DFT results

- Pb3SnSe3Te [Amm2], neutral Te_Se defect (next to 5 Pb and 1 Sn), 32-atom cell, from the pure elements: DFT-HSE06 (remark: doubtful: it includes the strain energy of another functional's geometry) defect formation energy 0.21 eV
- HfTiNi2Cu2Ga2 [P-4m2]: r2SCAN+rVV10+SOC density of states within about 0.4 eV of the Fermi level 0.421 states/eV per atom
- Ti5GeSb2 [C2/c], In_Ge defect, 1 in 4: r2SCAN+SOC density of states within about 0.4 eV of the Fermi level 0.820 states/eV per atom
- MgI2 [R-3m], sheet, 3 layers: MS1 electron affinity 2.43 eV
- NaAlI4 [I-4], (100) slab, 10.7 Å film: DFT-r2SCAN ionization potential 6.73 eV
- Ga2Al2BAs5 [R3m], (11-20) slab, 7.8 Å film: DFT-HSE06 mean distance to the nearest neighbour 2.317 Å, distance between the film's outermost nuclei 6.600 Å, shortest distance between two atoms 2.029 Å
- B2 RhAl [Pm-3m], Mo_Al defect, 1 in 16: DFT-r2SCAN lattice constant a 2.992 Å, mean distance from the doped site to its 8 nearest neighbours 2.632 Å, change in volume per atom 1.475 %
- ZrTiSn [I4/mmm], (100) slab, 4.0 Å film: DFT-r2SCAN (remark: doubtful) largest spin moment on one atom 1.128 μB
- FeCo3 [I4/mmm], (100) surface, 3.5 Å film: DFT-HSE06 (remark: doubtful: it includes the strain energy of another functional's geometry) surface energy 1.99 J/m²
- TiNb2Mo [F-43m], (110) slab, 4.5 Å film: DFT (LDA) density of states within about 0.2 eV of the Fermi level 1.530 states/eV per atom
- NiZnGa [P42/mmc], Fe_Ni defect, 12.5% Fe: DFT-PBEsol density of states within about 0.4 eV of the Fermi level 0.402 states/eV per atom
- K2Li2ZrTe4 [C222], Sc_Zr defect, 1 in 4: HISS calculated widest gap near the Fermi level 2.263 eV, largest spin moment on one atom 0.189 μB